Within r2SCAN+rVV10, Cu2SeS3 (P2_1) is found to have a formation energy of -0.2 eV atom⁻¹.
the aluminum vanadium tungsten oxide AlVWO6 (P4_2nm) was studied in r2SCAN+U, where its formation energy equals -2.6 eV atom⁻¹.
Within r²SCAN, MgAl2SiN4 (Pc) is found to have a formation energy of -1.5 eV atom⁻¹.
Within r²SCAN, NaCu2 (Fd-3m) is found to have a formation energy of 0.1 eV atom⁻¹.